Task: estimate the r2SCAN meta-GGA result for vanadium in an interstitial position in germanium (net spin 3 μB at charge +2 and 4 μB at charge +1) (remark: such values missed their lab check).
Answer: Franck–Condon energy EFC in final charge state +2, from the ground-state geometry of initial charge state +1 0.01 eV, Huang-Rhys parameter for charge state +2, from the relaxed geometry of charge state +1 0.79, effective mode energy in charge state +2, one-dimensional +2/+1 configuration coordinate 17 meV, Franck–Condon energy EFC in final charge state +1, from the ground-state geometry of initial charge state +2 0.01 eV, Huang-Rhys parameter for charge state +1, from the relaxed geometry of charge state +2 0.75 and effective mode energy in charge state +1, one-dimensional +2/+1 configuration coordinate 17 meV

Q: What does DD-r²SCAN give for Bi on Si's site next to a vacancy of Si in diamond cubic Si (Fd-3m) (net spin 1 μB at charge 0 and 2 μB at charge -1) (remark: the spin is unsure; may be a broken-symmetry spin state; such values missed their lab check)?
A: The Franck–Condon energy EFC in final charge state 0, from the ground-state geometry of initial charge state -1 is 0.12 eV, the Huang-Rhys parameter for charge state 0, from the relaxed geometry of charge state -1 is 7.3, the effective mode energy in charge state 0, one-dimensional 0/-1 configuration coordinate is 16 meV, the Franck–Condon energy EFC in final charge state -1, from the ground-state geometry of initial charge state 0 is 0.10 eV, the Huang-Rhys parameter for charge state -1, from the relaxed geometry of charge state 0 is 6.9 and the effective mode energy in charge state -1, one-dimensional 0/-1 configuration coordinate is 14 meV.

Q: What does r2SCAN meta-GGA give for Y on Si's site in zinc-blende SiGe (F-43m) (an ordered alloy, net spin 0 μB at charge +1 and 1 μB at charge 0) (remark: such values missed their lab check)?
A: The Franck–Condon energy EFC in final charge state +1, from the ground-state geometry of initial charge state 0 is 0.28 eV and the Franck–Condon energy EFC in final charge state 0, from the ground-state geometry of initial charge state +1 is 0.11 eV.

Task: estimate the DD-r²SCAN result for interstitial H in beta-Si3N4 (P63/m) (net spin 0 μB at charge +1 and 1 μB at charge 0, in a metastable form at charge 0) (remark: one charge is never the lowest (negative U); from an extrapolated curve; such values missed their lab check).
Answer: Franck–Condon energy EFC in final charge state 0, from the ground-state geometry of initial charge state +1 1.20 eV and Huang-Rhys parameter for charge state 0, from the relaxed geometry of charge state +1 20

Task: estimate the r2SCAN meta-GGA result for interstitial Ir in 4H-SiC (P63mc) (net spin 0 μB at charge +1 and 1 μB at charge 0) (remark: such values missed their lab check).
Answer: Franck–Condon energy EFC in final charge state +1, from the ground-state geometry of initial charge state 0 0.70 eV, Huang-Rhys parameter for charge state +1, from the relaxed geometry of charge state 0 25, effective mode energy in charge state +1, one-dimensional +1/0 configuration coordinate 25 meV, Franck–Condon energy EFC in final charge state 0, from the ground-state geometry of initial charge state +1 0.52 eV, Huang-Rhys parameter for charge state 0, from the relaxed geometry of charge state +1 17 and effective mode energy in charge state 0, one-dimensional +1/0 configuration coordinate 26 meV

Q: What does r2SCAN meta-GGA give for substitutional Se on the O site in monoclinic hafnium oxide (P21/c, no. 14) (on the O site with 3 Hf neighbours at a mean 2.08 Å, net spin 0 μB at charge +2 and 1 μB at charge +1) (remark: it has rearranged away from the named sites; one charge is never the lowest (negative U); such values missed their lab check)?
A: The Franck–Condon energy EFC in final charge state +2, from the ground-state geometry of initial charge state +1 is 1.65 eV, the Huang-Rhys parameter for charge state +2, from the relaxed geometry of charge state +1 is 52, the effective mode energy in charge state +2, one-dimensional +2/+1 configuration coordinate is 28 meV, the Franck–Condon energy EFC in final charge state +1, from the ground-state geometry of initial charge state +2 is 2.05 eV, the Huang-Rhys parameter for charge state +1, from the relaxed geometry of charge state +2 is 92 and the effective mode energy in charge state +1, one-dimensional +2/+1 configuration coordinate is 20 meV.

Task: estimate the DD-r²SCAN result for substitutional Al in cubic diamond (carbon) (net spin 1 μB at charge 0 and 0 μB at charge -1) (remark: such values missed their lab check).
Answer: Franck–Condon energy EFC in final charge state 0, from the ground-state geometry of initial charge state -1 0.21 eV, Huang-Rhys parameter for charge state 0, from the relaxed geometry of charge state -1 1.9, effective mode energy in charge state 0, one-dimensional 0/-1 configuration coordinate 110 meV, Franck–Condon energy EFC in final charge state -1, from the ground-state geometry of initial charge state 0 0.26 eV, Huang-Rhys parameter for charge state -1, from the relaxed geometry of charge state 0 2.1 and effective mode energy in charge state -1, one-dimensional 0/-1 configuration coordinate 125 meV

Q: What does HSE06 hybrid DFT give for substitutional Cu on the Si site in low quartz (silica) (net spin 3 μB at charge 0 and 2 μB at charge -1) (remark: such values missed their lab check)?
A: The Franck–Condon energy EFC in final charge state 0, from the ground-state geometry of initial charge state -1 is 0.89 eV, the Huang-Rhys parameter for charge state 0, from the relaxed geometry of charge state -1 is 27, the effective mode energy in charge state 0, one-dimensional 0/-1 configuration coordinate is 23 meV, the Franck–Condon energy EFC in final charge state -1, from the ground-state geometry of initial charge state 0 is 0.97 eV, the Huang-Rhys parameter for charge state -1, from the relaxed geometry of charge state 0 is 28 and the effective mode energy in charge state -1, one-dimensional 0/-1 configuration coordinate is 26 meV.

Q: What does HISS give for substitutional Y on the Hf site in ordered Hf0.5Zr0.5O2 (Pc, no. 7) (net spin 1 μB at charge 0 and 0 μB at charge -1) (remark: the same atoms are lower as another defect; from an extrapolated curve; such values missed their lab check)?
A: The Franck–Condon energy EFC in final charge state 0, from the ground-state geometry of initial charge state -1 is 1.31 eV and the Huang-Rhys parameter for charge state 0, from the relaxed geometry of charge state -1 is 40.

Task: estimate the HSE06 hybrid DFT result for substitutional Co on the Zr site in monoclinic zirconia (P21/c, no. 14) (net spin 4 μB at charge +1 and 5 μB at charge 0) (remark: the same atoms are lower as another defect; the spin is unsure; from an extrapolated curve; such values missed their lab check).
Answer: Franck–Condon energy EFC in final charge state +1, from the ground-state geometry of initial charge state 0 0.89 eV and Huang-Rhys parameter for charge state +1, from the relaxed geometry of charge state 0 19

Task: estimate the HISS result for H in an interstitial position complexed with an O vacancy in monoclinic gallium oxide (on the O site with 3 Ga neighbours at a mean 1.91 Å, net spin 0 μB at charge +3 and 1 μB at charge +2, in a metastable form at charge +3) (remark: it has rearranged away from the named sites; one charge is never the lowest (negative U); the pair isn't bound at some charges; from an extrapolated curve; such values missed their lab check).
Answer: Franck–Condon energy EFC in final charge state +2, from the ground-state geometry of initial charge state +3 2.00 eV

Task: estimate the HISS result for an O vacancy complexed with substitutional Li on the Zn site in IGZO (P2/m, no. 10) (with its cations ordered, on the O site with 3 In + 1 Zn neighbours at a mean 2.12 Å, net spin 1 μB at charge 0 and 0 μB at charge -1) (remark: one charge is never the lowest (negative U); such values missed their lab check).
Answer: Franck–Condon energy EFC in final charge state 0, from the ground-state geometry of initial charge state -1 1.14 eV, Huang-Rhys parameter for charge state 0, from the relaxed geometry of charge state -1 45, effective mode energy in charge state 0, one-dimensional 0/-1 configuration coordinate 21 meV, Franck–Condon energy EFC in final charge state -1, from the ground-state geometry of initial charge state 0 0.94 eV, Huang-Rhys parameter for charge state -1, from the relaxed geometry of charge state 0 34 and effective mode energy in charge state -1, one-dimensional 0/-1 configuration coordinate 22 meV

Q: What does DD-r²SCAN give for C in an interstitial position in sapphire (alumina) (net spin 0 μB at charge +2 and 1 μB at charge +1, in a metastable form at charge +2) (remark: the same atoms are lower as another defect; one charge is never the lowest (negative U); such values missed their lab check)?
A: The Franck–Condon energy EFC in final charge state +2, from the ground-state geometry of initial charge state +1 is 2.00 eV, the Huang-Rhys parameter for charge state +2, from the relaxed geometry of charge state +1 is 24, the effective mode energy in charge state +2, one-dimensional +2/+1 configuration coordinate is 79 meV and the effective mode energy in charge state +1, one-dimensional +2/+1 configuration coordinate is 59 meV.

Q: What does HISS give for Ir on In's site in zinc-blende InP (F-43m) (net spin 2 μB at charge 0 and 3 μB at charge -1) (remark: the spin is unsure; such values missed their lab check)?
A: The Franck–Condon energy EFC in final charge state 0, from the ground-state geometry of initial charge state -1 is 0.20 eV, the Huang-Rhys parameter for charge state 0, from the relaxed geometry of charge state -1 is 12, the effective mode energy in charge state 0, one-dimensional 0/-1 configuration coordinate is 16 meV, the Franck–Condon energy EFC in final charge state -1, from the ground-state geometry of initial charge state 0 is 0.21 eV, the Huang-Rhys parameter for charge state -1, from the relaxed geometry of charge state 0 is 12 and the effective mode energy in charge state -1, one-dimensional 0/-1 configuration coordinate is 16 meV.

Task: estimate the HISS result for substitutional Al on the Si site in disilicon dinitride oxide (Cmc21, no. 36) (net spin 1 μB at charge 0 and 0 μB at charge -1) (remark: such values missed their lab check).
Answer: Franck–Condon energy EFC in final charge state 0, from the ground-state geometry of initial charge state -1 1.04 eV, Huang-Rhys parameter for charge state 0, from the relaxed geometry of charge state -1 14, effective mode energy in charge state 0, one-dimensional 0/-1 configuration coordinate 63 meV, Franck–Condon energy EFC in final charge state -1, from the ground-state geometry of initial charge state 0 1.24 eV, Huang-Rhys parameter for charge state -1, from the relaxed geometry of charge state 0 16 and effective mode energy in charge state -1, one-dimensional 0/-1 configuration coordinate 72 meV

Task: estimate the HISS result for a vacancy of O in wurtzite ZnO (P63mc) (net spin 0 μB at charge +2 and 1 μB at charge +1) (remark: one charge is never the lowest (negative U); from an extrapolated curve; such values missed their lab check).
Answer: Franck–Condon energy EFC in final charge state +1, from the ground-state geometry of initial charge state +2 1.01 eV and Huang-Rhys parameter for charge state +1, from the relaxed geometry of charge state +2 51

Q: What does r2SCAN meta-GGA give for O in an interstitial position in gallium nitride (net spin 1 μB at charge -1 and 0 μB at charge -2, in a metastable form at charge -1) (remark: one charge is never the lowest (negative U); such values missed their lab check)?
A: The Franck–Condon energy EFC in final charge state -1, from the ground-state geometry of initial charge state -2 is 0.61 eV, the Huang-Rhys parameter for charge state -1, from the relaxed geometry of charge state -2 is 18, the effective mode energy in charge state -1, one-dimensional -1/-2 configuration coordinate is 29 meV, the Franck–Condon energy EFC in final charge state -2, from the ground-state geometry of initial charge state -1 is 0.85 eV, the Huang-Rhys parameter for charge state -2, from the relaxed geometry of charge state -1 is 23 and the effective mode energy in charge state -2, one-dimensional -1/-2 configuration coordinate is 32 meV.

Task: estimate the HSE06 hybrid DFT result for an O vacancy in A-type lanthanum oxide (on the O site with 6 La neighbours at a mean 2.73 Å, net spin 0 μB at charge 0 and 1 μB at charge -1) (remark: one charge is never the lowest (negative U); such values missed their lab check).
Answer: Franck–Condon energy EFC in final charge state 0, from the ground-state geometry of initial charge state -1 0.99 eV, Huang-Rhys parameter for charge state 0, from the relaxed geometry of charge state -1 29, effective mode energy in charge state 0, one-dimensional 0/-1 configuration coordinate 28 meV and effective mode energy in charge state -1, one-dimensional 0/-1 configuration coordinate 26 meV